Computed values

When an In atom (bonded to 5 O; 3.49 Å from the defect) at interstitial H (charge -1; as H on metal; nearest metals Ga at 1.7 Å, In at 2.1 Å, Ga at 2.5 Å, Ga at 3.1 Å and Ga at 3.4 Å) in a-In-Ga-O (cation ratio In:Ga = 1:2) is calculated with r²SCAN (remark: such values missed their lab check, which had only other elements; a learned potential made the glass; usually not the lowest form at this charge), the C_Q (e²qQ/h) of ¹¹⁵In is -286 MHz and the quadrupolar asymmetry parameter η$_{Q}$ is 0.73.
We ran LAK on r2SCAN geometries on an In atom (bonded to 6 O; 3.40 Å from the defect) at interstitial H (charge +1; as a hydroxyl; nearest metals In at 2.5 Å, Ga at 2.6 Å, In at 2.6 Å, Ga at 2.8 Å and In at 2.8 Å) in a-In-Ga-O (cation ratio In:Ga = 2:1) (remark: such values missed their lab check, which had only other elements; a learned potential made the glass) and found that its C_Q (e²qQ/h) of ¹¹⁵In is -196 MHz.
We ran LAK on r2SCAN geometries on an In atom (bonded to 6 O; 3.46 Å from the defect) at an O vacancy holding one H (charge -1; as H on metal; the missing O was bonded to 1 In, 1 Ga and 2 Zn; nearest metals Zn at 1.6 Å, Ga at 1.7 Å, Zn at 2.0 Å, In at 2.6 Å and Zn at 3.2 Å) in amorphous oxide with a metal composition of In:Ga:Zn = 4:2:3 (remark: such values missed their lab check, which had only other elements; a learned potential made the glass; it may ionize in a larger cell; metals trap two of the electrons, and in HSE06 such forms are almost never as stable as charge +1) and found that its C_Q (e²qQ/h) of ¹¹⁵In is -162 MHz.
When an In atom (bonded to 5 O; 3.79 Å from the defect) at an O vacancy holding one H (charge +1; as H on metal; the missing O was bonded to 3 In; nearest metals In at 2.0 Å, In at 2.3 Å, In at 2.3 Å, Zn at 3.0 Å and In at 3.4 Å) in a-In-Zn-O (cation ratio In:Zn = 5:1) is calculated with r²SCAN (remark: such values missed their lab check, which had only other elements; a learned potential made the glass), the C_Q (e²qQ/h) of ¹¹⁵In is 135 MHz and the quadrupolar asymmetry parameter η$_{Q}$ is 0.48.
When an In atom (bonded to 6 O; 3.84 Å from the defect) at an O vacancy (charge +2; the missing O was bonded to 2 In and 1 Ga; nearest metals In at 2.3 Å, Ga at 2.6 Å, In at 2.8 Å, Zn at 3.0 Å and In at 3.8 Å) in amorphous In-Ga-Zn oxide (In:Ga:Zn = 4:1:1) is calculated with LAK on r2SCAN geometries (remark: such values missed their lab check, which had only other elements; a learned potential made the glass; the sign means little, as η is near 1), the C_Q (e²qQ/h) of ¹¹⁵In is -133 MHz.
When an In atom (bonded to 6 O; 3.81 Å from the defect) at an O vacancy holding one H (charge +1; as H on metal; the missing O was bonded to 4 In; nearest metals In at 2.0 Å, In at 2.4 Å, In at 2.5 Å, In at 2.6 Å and In at 3.4 Å) in am-In$_{2}$O$_{3}$ is calculated with r²SCAN (remark: such values missed their lab check, which had only other elements; a learned potential made the glass), the C_Q (e²qQ/h) of ¹¹⁵In is 170 MHz and the quadrupolar asymmetry parameter η$_{Q}$ is 0.49.
When an In atom (bonded to 6 O at 2.09 to 2.61 Å) in amorphous In-Ga-Zn oxide (In:Ga:Zn = 2:3:1) (defect-free, quenched sample 7) is calculated with LAK on r2SCAN geometries (remark: such values missed their lab check, which had only other elements; a learned potential made the glass), the C_Q (e²qQ/h) of ¹¹⁵In is 170 MHz.
When an In atom (neighbours O at 2.11, 2.14, 2.16, 2.21, 2.28 and 2.44 Å; nearest metal Ga at 3.15 Å; 3.12 Å from the defect) at interstitial H (charge +1; as a hydroxyl; nearest metals Zn at 2.2 Å, In at 2.4 Å, In at 2.6 Å, Ga at 2.6 Å and In at 2.9 Å) in amorphous oxide with a metal composition of In:Ga:Zn = 3:1:1 is calculated with HSE06 on r2SCAN geometries (remark: such values missed their lab check, which had only other elements; a learned potential made the glass), the C_Q (e²qQ/h) of ¹¹⁵In is -230 MHz and the quadrupolar asymmetry parameter η$_{Q}$ is 0.57.
We ran r²SCAN on an In atom (bonded to 5 O; 3.25 Å from the defect) at an O vacancy holding one H (charge -1; as H on metal; the missing O was bonded to 3 In and 1 Zn; nearest metals In at 2.1 Å, In at 2.1 Å, Zn at 2.2 Å, In at 2.6 Å and Zn at 3.7 Å) in amorphous oxide with a metal composition of In:Ga:Zn = 10:1:1 (remark: such values missed their lab check, which had only other elements; a learned potential made the glass; it may ionize in a larger cell; metals trap two of the electrons, and in HSE06 such forms are almost never as stable as charge +1; the sign means little, as η is near 1) and found that its C_Q (e²qQ/h) of ¹¹⁵In is 188 MHz and its quadrupolar asymmetry parameter η$_{Q}$ is 0.98.
We ran LAK on r2SCAN geometries on an In atom (with a share of the trapped electrons; neighbours O at 2.10, 2.19, 2.23 and 2.28 Å; nearest metal Ga at 2.62 Å; 4.56 Å from the defect) at interstitial H (charge -1; as a hydroxyl; nearest metals Ga at 2.5 Å, Ga at 2.5 Å, Ga at 2.6 Å, Ga at 2.6 Å and Ga at 3.0 Å) in amorphous In-Ga oxide (In:Ga = 1:5) (remark: such values missed their lab check, which had only other elements; a learned potential made the glass; metals trap two of the electrons, and in HSE06 such forms are almost never as stable as charge +1) and found that its C_Q (e²qQ/h) of ¹¹⁵In is 339 MHz and its quadrupolar asymmetry parameter η$_{Q}$ is 0.36.
We ran LAK on r2SCAN geometries on an In atom (bonded to 4 O; 2.90 Å from the defect) at interstitial H (charge -1; as a hydroxyl; nearest metals Zn at 2.1 Å, Zn at 2.4 Å, In at 2.7 Å, In at 2.8 Å and In at 2.9 Å) in amorphous In-Zn oxide (In:Zn = 2:1) (remark: such values missed their lab check, which had only other elements; a learned potential made the glass; it may ionize in a larger cell; metals trap two of the electrons, and in HSE06 such forms are almost never as stable as charge +1) and found that its C_Q (e²qQ/h) of ¹¹⁵In is -348 MHz.
When an In atom (bonded to 6 O; to 5 O without the defect; 3.62 Å from the defect) at an O vacancy (charge +2; the missing O was bonded to 3 In and 1 Ga; nearest metals In at 2.4 Å, In at 2.4 Å, Ga at 2.5 Å, In at 2.6 Å and Ga at 3.1 Å) in amorphous In-Ga oxide (In:Ga = 1:1) is calculated with HSE06 on r2SCAN geometries (remark: such values missed their lab check, which had only other elements; a learned potential made the glass; includes a lasting rearrangement of the glass), the C_Q (e²qQ/h) of ¹¹⁵In is 296 MHz.
We ran r2SCAN with semicore states on an In atom (bonded to 5 O at 2.08 to 2.17 Å) in a-In-Ga-O (cation ratio In:Ga = 3:1) (quenched structure 6, no defects) (remark: such values missed their lab check, which had only other elements; a learned potential made the glass) and found that its C_Q (e²qQ/h) of ¹¹⁵In is 274 MHz.
When an In atom (bonded to 5 O; 3.04 Å from the defect) at an O vacancy (charge +2; the missing O was bonded to 2 In and 1 Zn; nearest metals Zn at 2.4 Å, Zn at 2.6 Å, In at 2.7 Å, In at 3.0 Å and In at 3.1 Å) in amorphous oxide with a metal composition of In:Ga:Zn = 2:1:3 is calculated with HSE06 on r2SCAN geometries (remark: such values missed their lab check, which had only other elements; a learned potential made the glass), the C_Q (e²qQ/h) of ¹¹⁵In is -192 MHz.
We ran HSE06 on r2SCAN geometries on an In atom (bonded to 6 O; 3.73 Å from the defect) at an O vacancy (charge +2; the missing O was bonded to 1 In, 1 Ga and 1 Zn; nearest metals In at 2.2 Å, Ga at 2.5 Å, Zn at 2.7 Å, Zn at 2.7 Å and In at 3.5 Å) in amorphous In-Ga-Zn oxide (In:Ga:Zn = 3:2:1) (remark: such values missed their lab check, which had only other elements; a learned potential made the glass; the sign means little, as η is near 1) and found that its C_Q (e²qQ/h) of ¹¹⁵In is 60 MHz.
When an In atom (bonded to 4 O and 1 H; to 5 O without the defect; 1.82 Å from the defect) at an O vacancy holding one H (charge -1; as H on metal; the missing O was bonded to 1 In and 3 Zn; nearest metals Zn at 1.7 Å, Zn at 1.9 Å, In at 2.1 Å, Zn at 2.6 Å and Zn at 2.9 Å) in a-In-Zn-O (cation ratio In:Zn = 1:5) is calculated with HSE06 on r2SCAN geometries (remark: such values missed their lab check, which had only other elements; a learned potential made the glass; it may ionize in a larger cell; metals trap two of the electrons, and in HSE06 such forms are almost never as stable as charge +1), the C_Q (e²qQ/h) of ¹¹⁵In is -335 MHz.
When an In atom (bonded to 4 O at 2.04 to 2.15 Å) in amorphous oxide with a metal composition of In:Ga:Zn = 2:1:2 (quenched structure 7, no defects) is calculated with r2SCAN with semicore states (remark: such values missed their lab check, which had only other elements; a learned potential made the glass), the C_Q (e²qQ/h) of ¹¹⁵In is 274 MHz.
We ran HSE06 on r2SCAN geometries on an In atom (bonded to 5 O; 2.64 Å from the defect) at an O vacancy holding two H (charge +2; as one H on metal and a hydroxyl; the missing O was bonded to 2 In and 2 Zn; nearest metals In at 1.9 Å, Zn at 2.1 Å, Zn at 2.2 Å, In at 2.6 Å and Zn at 3.7 Å) in amorphous oxide with a metal composition of In:Ga:Zn = 5:1:3 (remark: such values missed their lab check, which had only other elements; a learned potential made the glass) and found that its C_Q (e²qQ/h) of ¹¹⁵In is 213 MHz.
When an In atom (bonded to 6 O; 3.74 Å from the defect) at an O vacancy with one H 4.1 Å away (charge -1; as H on metal; the missing O was bonded to 1 In and 3 Zn; the metals nearest to the vacant site are In at 1.4 Å, Zn at 1.8 Å, Zn at 2.1 Å, Zn at 2.7 Å and Zn at 3.3 Å) in amorphous In-Zn oxide (In:Zn = 1:3) is calculated with HSE06 on r2SCAN geometries (remark: such values missed their lab check, which had only other elements; a learned potential made the glass; it may ionize in a larger cell; metals trap two of the electrons, and in HSE06 such forms are almost never as stable as charge +1), the C_Q (e²qQ/h) of ¹¹⁵In is 71 MHz.
When an In atom (bonded to 5 O; 3.91 Å from the defect) at an O vacancy holding one H (charge -1; as H on metal; the missing O was bonded to 2 In and 2 Zn; nearest metals Zn at 2.0 Å, In at 2.0 Å, Zn at 2.2 Å, In at 2.4 Å and Zn at 3.1 Å) in amorphous oxide with a metal composition of In:Ga:Zn = 5:1:6 is calculated with HSE06 on r2SCAN geometries (remark: such values missed their lab check, which had only other elements; a learned potential made the glass; it may ionize in a larger cell; metals trap two of the electrons, and in HSE06 such forms are almost never as stable as charge +1), the C_Q (e²qQ/h) of ¹¹⁵In is -129 MHz.
When an In atom (bonded to 5 O at 2.09 to 2.21 Å) in a-In-Zn-O (cation ratio In:Zn = 1:1) (quenched structure 7, no defects) is calculated with LAK on r2SCAN geometries (remark: such values missed their lab check, which had only other elements; a learned potential made the glass), the C_Q (e²qQ/h) of ¹¹⁵In is -191 MHz.
We ran LAK on r2SCAN geometries on an In atom (bonded to 5 O at 2.08 to 2.25 Å) in a-In-Zn-O (cation ratio In:Zn = 1:2) (quenched structure 5, no defects) (remark: such values missed their lab check, which had only other elements; a learned potential made the glass) and found that its C_Q (e²qQ/h) of ¹¹⁵In is 243 MHz.
We ran HSE06 on r2SCAN geometries on an In atom (with a share of the trapped electrons; neighbours O at 2.12, 2.20, 2.34 and 2.50 Å; nearest metal Ga at 2.67 Å; 1.83 Å from the defect) at an O vacancy holding one H (charge -1; as H on metal; the missing O was bonded to 1 In, 1 Ga and 1 Zn; nearest metals Ga at 1.5 Å, In at 1.8 Å, Zn at 2.3 Å, In at 3.4 Å and Ga at 3.6 Å) in amorphous oxide with a metal composition of In:Ga:Zn = 1:4:1 (remark: such values missed their lab check, which had only other elements; a learned potential made the glass; metals trap two of the electrons, and in HSE06 such forms are almost never as stable as charge +1) and found that its C_Q (e²qQ/h) of ¹¹⁵In is -414 MHz and its quadrupolar asymmetry parameter η$_{Q}$ is 0.79.
We ran LAK on r2SCAN geometries on an In atom (with a share of the trapped electrons; neighbours O at 2.12, 2.14, 2.16 and 2.45 Å; nearest metal Zn at 2.75 Å; 3.15 Å from the defect) at interstitial H (charge -1; as a hydroxyl; nearest metals Zn at 2.4 Å, Zn at 2.4 Å, Ga at 2.8 Å, In at 2.9 Å and Ga at 3.0 Å) in amorphous oxide with a metal composition of In:Ga:Zn = 2:1:1 (remark: such values missed their lab check, which had only other elements; a learned potential made the glass; it may ionize in a larger cell; metals trap two of the electrons, and in HSE06 such forms are almost never as stable as charge +1; the sign means little, as η is near 1) and found that its C_Q (e²qQ/h) of ¹¹⁵In is -275 MHz and its quadrupolar asymmetry parameter η$_{Q}$ is 0.96.